Formula & System & Method & CQ(¹⁷O) [MHz] & Site spin magnetisation (Voronoi-cell integration) [electrons] \\
\hline
corundum (Al2O3) & F_{O}-C_{O} pair, charge 0, spin 1/2, about C1 symmetry, nucleus: O with 4 Al at 1.84 to 1.97 Å, 2.86 Å from the atom with the most spin & r2SCAN on HSE06 geometries & 2.30 & 0.021 \\
monoclinic HfO2 & Li_{i}-Ti_{Hf} pair, charge -1, spin 1, about C1 symmetry, nucleus: O with 2 Hf at 2.00 to 2.02 Å and 1 Ti at 2.09 Å, 2.09 Å from the atom with the most spin & r2SCAN on HSE06 geometries & -0.45 & 0.020 \\